{"compound": "orthorhombic (Pca2_1) HfO2(001) ferroelectric capacitor with Ti-terminated TiN(111) electrodes at zero bias", "system": "8 cation planes thick, rock-salt TiN strained to fit the film, abrupt single-domain model, polarization counted from cubic fluorite, polarized from bottom to top, with one O moved from the film's outermost layer into the electrode at the bottom interface, one per 79 Å², neutral cell", "method": "r2SCAN+rVV10", "remark": "not checked against measurements; an electrode reconstructed; the defect may be spread over several sites", "defect-induced change in total Bader electron population of the bottom electrode's host atoms": 0.02, "defect-induced change in total Bader electron population of the top electrode's host atoms": 0.08, "Bader charge on the moved O atom [e]": -1.45, "moved O depth into the electrode from its first metal plane [Å]": 1.11}
{"compound": "orthorhombic (Pca2_1) ZrO2(001) ferroelectric capacitor with O-terminated IrO2(100) electrodes at zero bias", "system": "8 cation planes thick, rutile IrO2 strained to fit the film, single domain, polarization counted from cubic fluorite, polarized from bottom to top, with one O moved from the film's outermost layer into the electrode at the bottom interface, one per 80 Å², neutral cell", "method": "r2SCAN+rVV10", "remark": "not checked against measurements; an electrode reconstructed; the film didn't stay uniform, so its phase and any polarization are only the starting ones", "defect-induced change in total Bader electron population of the bottom electrode's host atoms": 0.42, "defect-induced change in total Bader electron population of the top electrode's host atoms": 0.03, "Bader charge on the moved O atom [e]": -0.40, "moved O depth into the electrode from its first metal plane [Å]": 1.32}